compound & symmetry & case & theory & remark & result \\
\hline
indium zinc oxide (amorphous, 5 In per 1 Zn) & - & In atom (bonded to 5 O at 2.10 to 2.23 Å), pristine structure from quench run 3 & LAK on r²SCAN geometries & such values missed their lab check, which had only other elements; a learned potential made the glass & nuclear quadrupole interaction constant C_Q(¹¹⁵In) 136 MHz \\
rhombohedral barium titanate & R3m & cadmium-on-barium substitution & DD-RSH-CAM & a further charge may be stable & highest stable charge state 4 e; minimum stable charge state 0.00 e \\
amorphous SiO2 with 4.1 OH per nm² & - & reaction (O)2Si(OEt)2* + H2O → (O)2Si(OH)(OEt)* + EtOH (co-reactant's ligand exchange; following O-H* + Si(OEt)4 → O-Si(OEt)3* + EtOH and then O-H* + O-Si(OEt)3* → (O)2Si(OEt)2* + EtOH; the grafted Si is bonded to two O of the surface), 1.45 nm² cell & HSE06-D3(BJ)//r²SCAN+rVV10 with a ωB97M-V cluster correction & not checked against measurements; one patch of a glass that a learned potential made & energy of adsorption of the unreacted species (exothermic taken as negative) -0.47 eV; final-state energy with the by-product desorbed, referenced to the isolated reactants 0.28 eV; energy change on going from infinitely separated reactants to surface-bound products, before any desorb -0.41 eV; gaseous product desorption energy 0.69 eV \\
bare Cu2O(111) surface & - & reaction CuCl(py)* + H* (on O) → Cu vacancy holding 1 H + CuCl(py)(g) (py = pyridine) at a top Cu atom (originally bonded to 1 O), 1.24 nm^2 surface supercell & HSE06-D3(BJ)//r²SCAN+rVV10 & not checked against measurements; its electronic state is in doubt & desorption energy (E_des) of the etch product 3.10 eV \\